DFT results

formula & space group & system & lab value & theory & remark & result \\
\hline
Ga$_{2}$AlAs$_{3}$ & I$\bar{4}$m2 & - & - & AM05 & - & electron effective mass 0.06 electron masses \\
Na$_{2}$PdAs$_{2}$ & Cmcm & - & - & HSE06@PBE & doubtful: the step to a band edge, which was taken from another method's bands, may not hold here & calculated band gap 1.03 eV \\
W3MoS8 & P-6m2 & +1% uniaxial strain along [1-100], other dimensions held & - & PBE+D3(BJ) & - & lowest optical phonon at the zone centre (negative if imaginary) 19.81 cm⁻¹ \\
Sr$_{2}$CaHf$_{2}$O$_{7}$ & I4mm & - & - & PBEsol0 & - & calculated smallest direct gap 6.112 eV \\
LaNbO$_{3}$ & Pm$\bar{3}$m & - & - & DFT (PBEsol) & without LO-TO splitting & highest zone-center phonon 642 cm⁻¹ \\
BaSr$_{2}$Ni$_{6}$O$_{12}$ & P$\bar{6}$ & - & - & PBE+U & - & magnetic moment 0.29 μB per atom \\
ordered Si$_{0.125}$Ge$_{0.875}$ & Pmm2 & (100) biaxial strain, ε$_{∥}$ = +2%, ε$_{⊥}$ = 0 & - & Tersoff (force field) & - & energy relative to the unstrained cell 10.42 meV/atom; mean in-plane stress, positive in tension 3.588 GPa \\
NaCoF$_{4}$ & Cmmm & -1.5% isotropic strain within the (001) plane & - & SCAN & - & magnetic moment 0.67 μB per atom \\
ordered ZnSe$_{0.5}$Te$_{0.5}$ & P3m1 & - & - & DFT (PBE) & - & formation energy -0.55 eV per atom \\
rock salt YN & Fm$\bar{3}$m & - & band gap = 1.5 eV & DFT (PBE) & - & calculated band gap 0.20 eV \\
BiNbSe$_{4}$ & - & ultrathin sheet, uniaxial ΔL/L$_{0}$ = +0.75% along the in-plane direction orthogonal to a shortest lattice vector & - & DFT-LDA & - & transverse strain in the plane -0.212 % \\
Lu$_{4}$Ti$_{3}$O$_{12}$ & R$\bar{3}$ & at p = 4 GPa & - & DFT (r2SCAN) & - & electron effective mass 1.42 electron masses \\